Within r²SCAN, Ag₂Ge₂Y [I4/mmm, tetragonal] is found to have a reflectance (λ = 450 nm) of 47 %, a reflectance (λ = 550 nm) of 46 %, a reflectance (λ = 633 nm) of 48 % and a reflectance (λ = 650 nm) of 49 %.
BiGa₄In [F-43m, cubic] was studied in r²SCAN, where its reflectance (λ = 450 nm) equals 90 %, its reflectance (λ = 550 nm) equals 91 %, its reflectance (λ = 633 nm) equals 91 % and its reflectance (λ = 650 nm) equals 91 %.